Simulation summary

r²SCAN gives tetragonal Ti$_2$RuIr in P4/mmm, tetragonal a bulk elastic modulus of 237 GPa. r²SCAN gives ErNi9In2 in P4/mbm, tetragonal (remark: 4f moments left out) a logarithmic volume derivative of the magnetic moment of 1.89 and an incompressibility K of 159 GPa. r²SCAN predicts that orthorhombic nickel bismuthide in Cmcm, orthorhombic has a 44 component of the elastic stiffness tensor in Voigt notation of 50.4 GPa, a 55 component of the elastic stiffness tensor in Voigt notation of 37.4 GPa and a 66 component of the elastic stiffness tensor in Voigt notation of 35.0 GPa. r²SCAN predicts that hexagonal Hf$_6$AuAs$_2$ in P-62m, hexagonal has a mean atomic volume of 20 Å3/atom. HSE gives rhombohedral NaNbN$_2$ in R-3m, rhombohedral a calculated direct band gap of 2.22 eV and a calculated band gap in the presence of spin-orbit coupling of 1.89 eV. r2SCAN+rVV10 gives tetragonal ordered Tl$_2$Te$_{0.5}$Se$_{2.5}$ in I4/m, tetragonal a bare intraband plasma frequency ħω_p of 3.90 eV, a minimum unscreened plasma energy over polarizations of 2.99 eV, a first (lowest) plasmon energy of 13.98 eV, a Q$_{LSP}$ (−ε′/ε″) at 633 nm of 0.31, an α$_s$ (opaque sample) of 38 % and a VLT (10 nm film) of 24 %. r²SCAN predicts that orthorhombic CaRhIr in Imma, orthorhombic has a bulk elastic modulus of 159 GPa. r2SCAN+rVV10 gives ThSiTe in I4/mmm an occupied Te 5s band centre relative to E$_F$ of -11.31 eV, an occupation n_5p per Te atom of 4.3 and an occupied Te 5p band centre relative to E$_F$ of -3.02 eV. r2SCAN+rVV10 gives monoclinic ordered Sn$_{1.5}$Ge$_{0.5}$S$_3$ in P2$_1$/m, monoclinic an average QTAIM charge of Sn of 1.46 e, an average QTAIM charge of Ge of 0.89 e and an average QTAIM charge of S of -0.88 e. r2SCAN+rVV10 gives monoclinic TlZnInI$_4$ in P2$_1$/m, monoclinic a convex hull distance ΔE$_{hull}$ of 13 meV atom⁻¹, a crystal binding energy relative to isolated atoms of 2.42 eV per atom, a mass per unit volume of 5.54 g cm⁻³ and a SOC-corrected formation energy of -0.599 eV per atom. r2SCAN+U+rVV10 predicts that LiTlMnCl6 in P312 has a convex hull distance ΔE$_{hull}$ of 25 meV atom⁻¹, a mass per unit volume of 3.97 g cm⁻³ and a SOC-corrected formation energy of -1.348 eV per atom. r²SCAN predicts that orthorhombic HoCrB$_4$ in Pbam, orthorhombic has a bulk elastic modulus of 209 GPa.